First-principles data

| Compound | Functional | Remark | Result |
|---|---|---|---|
| fragmentation Ta(NH<sub>3</sub>)F<sub>2</sub>(a) → TaF<sub>2</sub>(a) + NH<sub>3</sub>(a) on (10-11)-oriented ε-TaN with nitrogen termination | rev-vdW-DF2 | the barrier may be too low, as DFT didn't follow the whole path | tantalum-nitrogen distance in the activated complex (bond being broken) 2.90 angstrom; absolute value of the transition-state imaginary frequency, frozen slab 84 cm-1; total net Bader charge of the adsorbed species in the TS geometry 0.43 e; ΔZPE‡ (forward) -0.02 eV |
| reaction Ta(CH3NCH2)(N(CH3)2)* → Ta(N(CH3)2)* + CH3NCH2* on Si-terminated TaSi2(10-12) | rev-vdW-DF2 | the saddle has no imaginary mode on a rigid slab; the barrier may be too low, as DFT didn't follow the whole path | tantalum-nitrogen distance in the activated complex (bond being broken) 2.93 angstrom; total net Bader charge of the adsorbed species in the TS geometry -0.09 e; ΔZPE‡ (forward) -0.02 eV |
| reaction Ta((CH3)3CN)(N(CH3)2)2* → Ta(N(CH3)2)2* + (CH3)3CN* on Al-terminated Al3Ta(110) | rev-vdW-DF2 | the saddle has no imaginary mode on a rigid slab | tantalum-nitrogen distance in the activated complex (bond being broken) 3.11 angstrom; total net Bader charge of the adsorbed species in the TS geometry -2.49 e; ΔZPE‡ (forward) -0.03 eV |